{"compound": "HfMnFe", "space_group": "Imma, #74", "method": "r²SCAN", "elastic stiffness constant C11 [GPa]": 206, "elastic stiffness constant C12 [GPa]": 44.6, "elastic stiffness constant C13 [GPa]": 84.9, "elastic stiffness constant C22 [GPa]": 282, "elastic stiffness constant C23 [GPa]": 92.2, "elastic stiffness constant C33 [GPa]": 243}
{"compound": "Ag2BiMnS4", "space_group": "Pmn21, #31", "method": "r²SCAN", "elastic stiffness constant C44 [GPa]": 6.4, "elastic stiffness constant C55 [GPa]": 7.2, "elastic stiffness constant C66 [GPa]": 7.5}